{"compound": "S adsorbed on clean Rh(111), coverage 8.0 nm⁻²", "system": "0.75 nm² cell", "method": "r²SCAN+rVV10", "remark": "r2SCAN+rVV10's magnetism here may be an artefact", "broken back-bond count per simulation cell": 0}
{"compound": "interstitial silicon beneath the stepped Mo(321) surface", "system": "1.8 Si atoms/nm², most stable site 2.15 to 4.3 Å deep", "method": "rev-vdW-DF2", "remark": "metastable, as a structure with a displaced host atom lies over 1 eV lower", "maximum relaxation distance of any host atom [Å]": 0.75, "energy penalty for host lattice deformation [eV]": 4.62}
{"compound": "vacant O site near the interface of SiO2 on both polar faces of Al0.25Ga0.75N", "system": "5.9 Å into the amorphous SiO2 from interface 1, the metal face, (0001), of Al0.25Ga0.75N against SiO2, total charge 0, reaction: among the atoms of Si-Si + H2, a step that breaks H-H and forms Si-H and Si-H", "method": "HISS", "remark": "one path at one site in one model; a more direct path may be much lower; may include a change elsewhere in the stack; not checked against measurements", "E_TS − E(site⁰) − E(H2, gas) [eV]": 1.80}
{"compound": "free-standing (100) slab of tetragonal (P42/nmc) Hf0.5Zr0.5O2 with 8 cation layers", "system": "indexed on a 3.6 × 3.6 × 5.2 Å cell, Hf and Zr in alternate planes, with 1 × (3 O replaced by 2 N) on each face per 37 Å² cell", "method": "PBEsol on r²SCAN+rVV10 geometries", "remark": "not checked against measurements; it may have no barrier to the lower form; only metastable", "surface energy (mean of both faces, relative to the crystal and free NH3 and H2O at 0 K) [J m⁻²]": 3.24, "E_rel w.r.t. bulk monoclinic P21/c, NH3(g) and H2O(g) at 0 K [meV per cation]": 1044.7, "abs. face-to-face vacuum-level offset [eV]": 0.24}